First-principles data

Task: estimate the spin-polarised G0W0 from HSE06 (with r²SCAN+U's spin-orbit coupling added) result for triclinic Cu3 Hg1 Mn1 O6 Sb1 [P1, #1].
Answer: energy separation between spin-up and spin-down conduction band minima from one-shot GW on HSE06 with spin-orbit interaction 0.00 eV, G0W0(HSE06) quasiparticle gap including SOC 1.88 eV and HSE06+G0W0+SOC energy of the lowest empty d level relative to the conduction band minimum 4.73 eV

Task: estimate the spin-polarised G0W0 from HSE06 (with r²SCAN+U's spin-orbit coupling added) result for Ni(SCN)2 [C2/m].
Answer: energy separation between spin-up and spin-down conduction band minima from one-shot GW on HSE06 with spin-orbit interaction 0.00 eV, G0W0(HSE06) quasiparticle gap including SOC 3.98 eV and HSE06+G0W0+SOC energy of the lowest empty d level relative to the conduction band minimum 0.00 eV

Task: estimate the spin-polarised G0W0 from HSE06 (with r²SCAN+U's spin-orbit coupling added) result for monoclinic Cu2 Ni1 O4 [C2/c, #15].
Answer: energy separation between spin-up and spin-down conduction band minima from one-shot GW on HSE06 with spin-orbit interaction 0.00 eV, G0W0(HSE06) quasiparticle gap including SOC 1.77 eV and HSE06+G0W0+SOC energy of the lowest empty d level relative to the conduction band minimum 0.00 eV

Q: What does spin-polarised G0W0 from HSE06 (with r²SCAN+U's spin-orbit coupling added) give for rhombohedral Ba1 Ni4 O8 [R3̄m, #166]?
A: The energy separation between spin-up and spin-down conduction band minima from one-shot GW on HSE06 with spin-orbit interaction is 0.00 eV, the G0W0(HSE06) quasiparticle gap including SOC is 2.01 eV and the HSE06+G0W0+SOC energy of the lowest empty d level relative to the conduction band minimum is 0.00 eV.

Q: What does spin-polarised G0W0 from HSE06 (with r²SCAN+U's spin-orbit coupling added) give for monoclinic Na4 Nb1 O5 [C2/c, #15] (start: HSE06)?
A: The energy separation between spin-up and spin-down conduction band minima from one-shot GW on HSE06 with spin-orbit interaction is 3.69 eV and the HSE06+G0W0+SOC energy of the lowest empty d level relative to the conduction band minimum is 3.67 eV.

Q: What does spin-polarised G0W0 from HSE06 (with r²SCAN+U's spin-orbit coupling added) give for Cu2Cd3O5 [C2/c]?
A: The energy separation between spin-up and spin-down conduction band minima from one-shot GW on HSE06 with spin-orbit interaction is 0.18 eV, the G0W0(HSE06) quasiparticle gap including SOC is 1.46 eV and the HSE06+G0W0+SOC energy of the lowest empty d level relative to the conduction band minimum is 1.76 eV.

Task: estimate the spin-polarised G0W0 from HSE06 (with r²SCAN+U's spin-orbit coupling added) result for MgSn2VO6 [R-3].
Answer: energy separation between spin-up and spin-down conduction band minima from one-shot GW on HSE06 with spin-orbit interaction 0.00 eV, G0W0(HSE06) quasiparticle gap including SOC 1.64 eV and HSE06+G0W0+SOC energy of the lowest empty d level relative to the conduction band minimum 4.05 eV